Computed values

r²SCAN run on Sn2GeSeTe2 [P3m1], neutral Sn-on-Se antisite, 24-atom supercell finished: avg. 1NN radial relaxation around the defect (+ outward, − inward) = -0.034 Å, greatest distance moved by any host atom = 0.130 Å
PBE+D3(BJ) run on NbMo3S7Se [P3m1], neutral Mo vacancy defect (site 1 of 3), 36-atom supercell finished: avg. 1NN radial relaxation around the defect (+ outward, − inward) = -0.029 Å, greatest distance moved by any host atom = 0.180 Å
PBEsol run on Ga2Al2SiO8 [C2/m], neutral Al vacancy defect, 26-atom supercell finished: avg. 1NN radial relaxation around the defect (+ outward, − inward) = 0.158 Å, greatest distance moved by any host atom = 0.242 Å
PBEsol run on β-Si3N4 [P63/m], neutral N vacancy (site 2 of 2), 28-atom cell finished: avg. 1NN radial relaxation around the defect (+ outward, − inward) = -0.098 Å, greatest distance moved by any host atom = 0.100 Å
r²SCAN run on RuGeS [Pmn21], neutral Ge vacancy defect, 24-atom supercell finished: avg. 1NN radial relaxation around the defect (+ outward, − inward) = 0.058 Å, greatest distance moved by any host atom = 0.129 Å
r²SCAN run on Ti2Si3C5 [P3m1], neutral Si vacancy defect (site 1 of 3), 30-atom supercell finished: avg. 1NN radial relaxation around the defect (+ outward, − inward) = 0.421 Å, greatest distance moved by any host atom = 0.478 Å
PBEsol run on Cd2Zn2S3Se [P3m1], neutral S vacancy defect (site 2 of 3), 32-atom supercell finished: avg. 1NN radial relaxation around the defect (+ outward, − inward) = -0.260 Å, greatest distance moved by any host atom = 0.486 Å
PBE run on Co2ZrSi2 [Fmmm], neutral Co vacancy, under -1% of biaxial strain in the (110) plane (on the ordered crystal's own axes), 25-atom cell finished: avg. 1NN radial relaxation around the defect (+ outward, − inward) = -0.250 Å, greatest distance moved by any host atom = 0.252 Å
PBE run on MgZnSiGeO6 [R3], neutral Ge-on-Mg antisite, 40-atom supercell finished: avg. 1NN radial relaxation around the defect (+ outward, − inward) = 0.109 Å, greatest distance moved by any host atom = 0.147 Å
PBEsol run on CdZnS2 [P3m1], neutral Cd-on-Zn antisite (site 2 of 2), 32-atom cell finished: avg. 1NN radial relaxation around the defect (+ outward, − inward) = 0.139 Å, greatest distance moved by any host atom = 0.142 Å
r²SCAN run on Na2Ti3Cl8 [R3m], neutral Na vacancy defect (site 1 of 2), 26-atom supercell finished: avg. 1NN radial relaxation around the defect (+ outward, − inward) = 0.025 Å, greatest distance moved by any host atom = 0.050 Å
PBEsol run on Li2PdH4 [I4/mmm], neutral Pd-on-Li antisite, 28-atom cell finished: avg. 1NN radial relaxation around the defect (+ outward, − inward) = -0.242 Å, greatest distance moved by any host atom = 0.279 Å
PBEsol run on InGa2As2Sb [P3m1], neutral In-on-As antisite (next to 1 Ga and 3 In), 24-atom supercell finished: avg. 1NN radial relaxation around the defect (+ outward, − inward) = 0.115 Å, greatest distance moved by any host atom = 0.270 Å
r²SCAN run on PbCdSeTe [R3m], neutral Pb-on-Te antisite, 28-atom supercell finished: avg. 1NN radial relaxation around the defect (+ outward, − inward) = 0.025 Å, greatest distance moved by any host atom = 0.125 Å
PBEsol run on HfTa2C3 [P2/m], neutral C vacancy defect (site 3 of 4), 24-atom supercell finished: avg. 1NN radial relaxation around the defect (+ outward, − inward) = 0.047 Å, greatest distance moved by any host atom = 0.083 Å
r²SCAN run on Ga2AlAs2Sb [Imm2], neutral Al vacancy, 30-atom cell finished: avg. 1NN radial relaxation around the defect (+ outward, − inward) = -0.290 Å, greatest distance moved by any host atom = 0.508 Å
r²SCAN run on Hf3TaSi8 [C222], neutral Si vacancy defect (next to 4 Hf, 9 Si and 1 Ta), 24-atom supercell finished: avg. 1NN radial relaxation around the defect (+ outward, − inward) = -0.019 Å, greatest distance moved by any host atom = 0.092 Å
PBE run on KRbSn2O3 [R-3m], neutral Rb vacancy defect, 28-atom supercell finished: avg. 1NN radial relaxation around the defect (+ outward, − inward) = 0.156 Å, greatest distance moved by any host atom = 0.161 Å
PBE run on CaRuN2 [R3m], neutral Ca vacancy, 28-atom cell finished: avg. 1NN radial relaxation around the defect (+ outward, − inward) = -0.111 Å, greatest distance moved by any host atom = 0.344 Å
rev-vdW-DF2 run on GeSb2SeTe3 [R3m], neutral Se vacancy defect, 28-atom supercell finished: avg. 1NN radial relaxation around the defect (+ outward, − inward) = -0.070 Å, greatest distance moved by any host atom = 0.133 Å
r²SCAN run on ScAl3O6 [Cm], neutral O vacancy defect (next to 2 Al and 1 Sc), 30-atom supercell finished: avg. 1NN radial relaxation around the defect (+ outward, − inward) = -0.023 Å, greatest distance moved by any host atom = 0.130 Å
r²SCAN run on W2PtCuAl8 [P4/mmm], neutral W vacancy defect (next to 8 Al and 2 Pt), 24-atom supercell finished: avg. 1NN radial relaxation around the defect (+ outward, − inward) = -0.042 Å, greatest distance moved by any host atom = 0.132 Å
r²SCAN run on Ga7PAs4Sb2 [Cm], neutral Sb-on-As antisite (site 2 of 4), 42-atom supercell finished: avg. 1NN radial relaxation around the defect (+ outward, − inward) = 0.133 Å, greatest distance moved by any host atom = 0.170 Å
PBE run on Ir2Pd [I4/mmm], neutral Ir-on-Pd antisite, 27-atom cell finished: avg. 1NN radial relaxation around the defect (+ outward, − inward) = -0.019 Å, greatest distance moved by any host atom = 0.027 Å